DFT results

formula, space group, case, method, remark, result
diamond-cubic Ge, Fd-3m, "Ga-vacancy complex (Ga_Ge–Vac_Ge), total magnetic moment 1 μB for q = -2 and 0 μB for q = -3", HISS, such values missed their lab check, emission FWHM at 0 K for hole capture in charge state -3 0.06 eV
Mo-substituted Ir(100) (one host atom replaced in the top layer), -, -, rev-vdW-DF2, "the real surface reconstructs, unlike this one", h_Mo above the clean-surface top atomic plane 0.04 angstrom; deviation of the molybdenum atom from the regular lattice position 0.04 angstrom; shortest Mo–Ir distance 2.64 angstrom; Bader charge on Mo 0.94 e; maximal displacement magnitude among host atoms 0.05 angstrom
"hydroxylated rutile SnO2(110) with 4.7 terminal OH and 4.7 bridging OH per nm², with N2 adsorbed", -, "adsorbed without dissociation, 0.78/nm²", HSE06-D3//r²SCAN+rVV10, not checked against measurements; depends on the slab's thickness, "adsorption energy, negative when adsorption is favourable -0.17 eV"
4H-SiC, -, "substitutional Nb on the Si site (Nb_Si), polytype 4H, cubic (k) Si site, charge state +1, N_def = 1E20 cm^-3, carrier scattering of phonons omitted", r²SCAN + T-matrix and Boltzmann transport, this method missed its lab check on dopants that give free carriers; the defect's scattering is probably a little low, average phonon-defect scattering rate at 2 THz due to force-constant changes only 0.24 ns⁻¹; average phonon-defect scattering rate at 3 THz due to force-constant changes only 1.3 ns⁻¹; average phonon-defect scattering rate at 4 THz due to force-constant changes only 4.4 ns⁻¹; average phonon-defect scattering rate at 6 THz due to force-constant changes only 36 ns⁻¹; average phonon-defect scattering rate at 8 THz due to force-constant changes only 100 ns⁻¹; average phonon-defect scattering rate at 12 THz due to force-constant changes only 36 ns⁻¹
a-InGaZnO4, -, "Ga atom (bonded to 4 O; 2.42 Å from the defect) at interstitial H (charge +1; as a hydroxyl; nearest metals Zn at 2.3 Å, Ga at 2.4 Å, Zn at 2.8 Å, In at 3.0 Å and Ga at 3.1 Å)", r2SCAN, "not checked against measurements; a learned potential made the glass; the structure isn't a minimum in HSE06; includes a lasting rearrangement of the glass; without the cell's charged background, about 0.2 eV higher per unit of positive charge; with the core hole its sign may differ", "initial-state contribution to the Ga 1s binding energy shift from the average over Ga atoms in the defect-free film 0.10 eV; ΔEB(Ga 1s, initial state) with respect to the same site in the defect-free cell 0.36 eV"
bare TiN(100) versus amorphous SiO2 with 4.1 OH per nm², -, "initial uptake of RuO4 after the inhibitor trimethoxy(propyl)silane (100 Pa; a layer with a one-molecule gap in each cell wherever it stays), precursor at 10 Pa", transition-state theory on optB88-vdW//r²SCAN+rVV10 (no better than guessing on published processes), "r2SCAN+rVV10 missed its lab check on sticking probabilities; first steps on ideal surfaces, not a film's selectivity; one patch of a glass that a learned potential made; the limits are for a further step that takes 1 s or no time; the slab has a lower form; this approach missed its lab check on selectivity; uptake on TiN(100) may be too high", "lower limit of log10 of the uptake rate on TiN(100) over that on SiO2 at 150 °C 10.1; log10 of the TiN(100)/SiO2 uptake rate ratio, upper limit, at 150 °C 22.2"
dissociative attachment process e + TeOF2 → F + TeOF⁻ in the gas phase, -, -, ωB97M-V//ωB97X-D3(BJ), not checked against measurements, thermochemical threshold Eth(0 K) 2.08 eV
non-crystalline HfO2 with 6.7 surface OH groups per square nanometer, -, "H2O adsorbed on a full inhibitor layer of hexafluoroacetylacetone (enol) (bound by Hhfac + OH* → C5HO2F6* + H2O; 2.5 per nm²), supercell area of 1.19 nm²", r²SCAN+rVV10, one patch of a glass that a learned potential made, "closest O···Hf contact, O of the molecule to Hf of the surface 2.29 angstrom; closest H···F contact, H of the molecule to F of the surface 2.06 angstrom; Bader charge of the adsorbate 0.05 e"
"Al silicate Al-O bond cleavage by HF (Al(OH)2(H2O)-OSi(OH)3 cluster, water as solvent)", -, "pathway with the entering group first bound to the metal, at 1 M etchant with 3 more explicit waters", ωB97M-V/C-PCM//B3LYP-D4, "this method missed its lab check; the metal has fewer neighbors than in many solids, so may react far more easily than its film; the metal may hold too few waters; ωB97M-V's barriers on metals are below measured ones; forms with a further bridge, which can be much lower, were left out", "overall free-energy barrier ΔG‡ (25 °C, largest climb from the reactants or any earlier minimum) 45.1 kJ/mol; log10(k_Eyring/s⁻¹) per bond at 25 °C with 1 mol/L etchant 4.9"
AsH3 adsorbate on the clean (0001) surface of cobalt, -, "coverage 1.19 per nm², reacted: split into As (on Co) and 3 × H (on Co), 3 As-H bonds opened", RPBE, the same calculation in r2SCAN+rVV10 missed its lab check; other products may be lower, E_ads for reactive adsorption from the gas phase (negative if exothermic) -2.42 eV
cation-deficient wurtzite Zn0.67Mg0.33O with 2.08% of cation sites vacant to compensate Sc on 4.17% of cation sites, -, "unstressed, disorder represented by a single Zn29Mg16Sc2O48 quasirandom cell", r²SCAN+rVV10, -, "mass per unit volume 4.629 g/cm^3; ω_eff,⊥ of the polar phonons (⊥ c) 445 cm-1; effective polar phonon frequency for E ∥ c 352 cm-1"
gas-phase ion-pair dissociation e⁻ + RuO3F2 → RuO2F2⁺ + O⁻ + e⁻, -, -, B2GP-PLYP-D3(BJ)//ωB97X-D3(BJ), not checked against measurements; spin-contaminated, thermochemical threshold Eth(0 K) 10.70 eV
SiBrI2 on Si-terminated tetragonal WSi2(112), -, -, RPBE//rev-vdW-DF2, the same calculation in rev-vdW-DF2 missed its lab check, "ΔE_form (ref. HBr(g), SiH4(g), HI(g), H2(g)) -2.22 eV"
Si2N2O, Cmc21, "substitutional F on the O site (F_O), ground-state configuration in each charge state", HSE06, not checked against measurements, E(-/+) - E_VBM 3.87 eV; pressure coefficient of the (+1/-1) transition level relative to the valence band maximum -9 meV/GPa; rate of change with pressure of EC − ET for the (+1/-1) level 67 meV/GPa
amorphous InGaZnO_x (In/Ga/Zn molar ratio 4/2/3), -, "O atom (bonded to 3 In; 3.93 Å from the defect) at interstitial H (charge -1; as a hydroxyl; nearest metals In at 2.3 Å, Zn at 2.5 Å, In at 2.6 Å, Zn at 2.8 Å and In at 2.9 Å)", HSE06 on r²SCAN geometries, "such values missed their lab check; a learned potential made the glass; metals trap two of the electrons, and in HSE06 such forms are almost never as stable as charge +1; includes a lasting rearrangement of the glass", nuclear quadrupole coupling constant C_Q of ¹⁷O 3.92 MHz
non-crystalline Al2O3 carrying 7.2 OH per nm² of surface, -, "C atom (bonded to H, C and N; 2.2 Å above the adsorbate-free surface's top heavy atom) of intact adsorbed imidazole, θ = 0.90 nm⁻²", HSE06 ΔSCF on r²SCAN+rVV10 geometries, "one small patch, and a learned potential made the glass; the surface is metastable, as it has a lower form", C 1s core-electron binding energy (CEBE) from the adsorbate-free substrate's vacuum level on a scale anchored to one measured line 291.97 eV
amorphous In-Ga-Zn oxide (In:Ga:Zn = 4:1:1), -, "O atom (bonded to 3 In; 2.26 Å from the defect) at an O vacancy (charge +2; the missing O was bonded to 3 In and 1 Zn; nearest metals In at 2.4 Å, In at 2.4 Å, In at 2.5 Å, Zn at 2.5 Å and Zn at 3.2 Å)", r2SCAN, "not checked against measurements; a learned potential made the glass; without the cell's charged background, about 0.2 eV higher per unit of positive charge; with the core hole its sign may differ", "initial-state contribution to the O 1s binding energy shift from the average over O atoms in the defect-free film 0.48 eV; ΔEB(O 1s, initial state) with respect to the same site in the defect-free cell 0.38 eV"
pair of neutral Cu and Cs atoms in vacuum, -, "lowest potential curve found, separated-atom asymptote set to zero", scalar-relativistic MP2, not checked against measurements, interaction energy at a separation of 0.3 Å 9567.7 eV; interaction energy at a separation of 0.9 Å 267.9 eV; interaction energy at a separation of 1 Å 163.6 eV; interaction energy at a separation of 1.1 Å 102.3 eV; interaction energy at a separation of 1.2 Å 65.34 eV; interaction energy at a separation of 1.3 Å 42.20 eV
Y-substituted polar orthorhombic ZrO2 with Y on 6.25% of cation sites and 1.56% of the O sites vacant to compensate it, -, "(111) film, biaxial strain ε = -2%, one Zr30Y2O63 quasirandom cell, lowest-lying unconstrained +P to −P path found, 32 f.u.", r2SCAN, not checked against measurements, polarization switching barrier 23.4 meV per formula unit
BF* + H* → HF* + B* on Mo(110), -, -, harmonic transition-state theory on RPBE//rev-vdW-DF2, "only an estimate, as no saddle converged", "base-10 logarithm of the per-site forward rate constant in s⁻¹ at 200 °C and unit coverages -13.7; base-10 logarithm of the per-site forward rate constant in s⁻¹ at 300 °C and unit coverages -9.0; base-10 logarithm of the per-site forward rate constant in s⁻¹ at 400 °C and unit coverages -5.6; log10(k_rev/s⁻¹) at 300 °C, per site at unit coverages 8.1"
MgAl2O4 spinel, Fd-3m, "interstitial Cr, with the pure elements as reservoirs", HSE06, a lower state may be missing; a hybrid suits this metal reservoir poorly; not checked against measurements, formation energy E_f of the defect with charge 0 for a Fermi level at the top of the valence band 8.42 eV; formation energy E_f of the defect with charge -1 for a Fermi level at the top of the valence band 15.38 eV
gas-phase DEA reaction WH2Cl3 + e⁻ → WH2Cl2 + Cl⁻, -, -, B2GP-PLYP-D3(BJ)//ωB97X-D3(BJ), not checked against measurements; a structure keeps a stray imaginary mode, thermochemical threshold Eth(0 K) 0.13 eV
silicon incorporated on the aluminum sublattice at the Σ5 (310) symmetric tilt grain boundary about [001] in CsCl-type RuAl, -, boundary loaded with 3.55 solute atoms per nm², r2SCAN, -, shortest Si-Ru contact 2.33 angstrom; shortest Si-Al contact 2.78 angstrom; change in grain boundary normal expansion with respect to the clean boundary -0.06 angstrom
hexagonal CdSe, -, interstitial O (O_i), r²SCAN+rVV10, -, Bader charge on O for defect charge state q = +1 -1.03 e; Bader charge on O for defect charge state q = 0 -1.09 e